compound & symmetry & functional & result \\
\hline
GaTeCl & Pnnm & the study of doping limits (r²SCAN+rVV10, against HSE06's band edges) & p-type doping limit above the valence-band top 0.33 eV; n-type doping limit below the conduction-band bottom 0.49 eV; higher doping limit 0.49 eV \\
TlLuS2 & P6_3/mmc & the study of doping limits (r²SCAN+rVV10, against HSE06's band edges) & p-type doping limit above the valence-band top -1.18 eV; n-type doping limit below the conduction-band bottom 0.31 eV \\
perovskite CsCaH3 & - & the study of doping limits (r²SCAN, against HSE06's band edges) & p-type doping limit above the valence-band top 2.33 eV; n-type doping limit below the conduction-band bottom -0.45 eV; higher doping limit 2.33 eV \\
BaAl2Te4 & P4/nbm & the study of doping limits (r²SCAN+rVV10, against HSE06's band edges) & p-type doping limit above the valence-band top 0.06 eV; n-type doping limit below the conduction-band bottom -0.11 eV \\
chalcopyrite LiInTe2 & - & the study of doping limits (r²SCAN+rVV10, against HSE06's band edges) & p-type doping limit above the valence-band top 0.38 eV; n-type doping limit below the conduction-band bottom 0.45 eV; lower doping limit 0.38 eV \\
Ba3Ta6Si4O26 & P-62m & the study of doping limits (r²SCAN, against HSE06's band edges) & p-type doping limit above the valence-band top 1.64 eV \\
Ba3BN3 & P4/mmm & the study of doping limits (r²SCAN, against HSE06's band edges) & p-type doping limit above the valence-band top 0.47 eV; n-type doping limit below the conduction-band bottom -0.14 eV \\
Sr3Sn4Se7 & P1 & the study of doping limits (r²SCAN, against HSE06's band edges) & p-type doping limit above the valence-band top -0.44 eV; n-type doping limit below the conduction-band bottom 0.67 eV \\
K2Zn2O3 & P2_1/c & the study of doping limits (r²SCAN, against HSE06's band edges) & p-type doping limit above the valence-band top 0.23 eV; n-type doping limit below the conduction-band bottom -0.32 eV \\
RbLuSe2 & R-3m & the study of doping limits (r²SCAN+rVV10, against HSE06's band edges) & p-type doping limit above the valence-band top -0.67 eV; n-type doping limit below the conduction-band bottom -0.77 eV \\
KCdP & P4/nmm & the study of doping limits (r²SCAN, against HSE06's band edges) & p-type doping limit above the valence-band top -0.41 eV; n-type doping limit below the conduction-band bottom -0.11 eV \\
CuBSeS & Pna21 & the study of doping limits (r²SCAN, against HSE06's band edges) & p-type doping limit above the valence-band top -0.80 eV; n-type doping limit below the conduction-band bottom 2.13 eV \\
Ca2H3Br & P-3m1 & the study of doping limits (r²SCAN, against HSE06's band edges) & p-type doping limit above the valence-band top 1.12 eV; n-type doping limit below the conduction-band bottom 0.46 eV; lower doping limit 0.46 eV \\
Mg2SeS & P4/mmm & the study of doping limits (r²SCAN+rVV10, against HSE06's band edges) & p-type doping limit above the valence-band top 0.28 eV; n-type doping limit below the conduction-band bottom -0.11 eV \\